Simulation summary

DFT-PBEsol predicts that Cd3Zn2Se4Te [Imm2] (remark: doubtful: the gap is so narrow that the bands may be inverted) has an electron effective mass of 0.06 m0.